First-principles data

compound & space group & system & theory & remark & result \\
\hline
hexagonal intermetallic Co$_{4}$PtNi & P6/mmm & pressure: 3 GPa & PET-OMat-S (machine-learned potential) & without LO-TO splitting & top optical phonon 287 cm-1 \\
trigonal cesium yttrium cadmium iodide CsYCdI$_{6}$ & P312 & - & hybrid DFT (HSE06) & - & calculated band gap 3.47 eV \\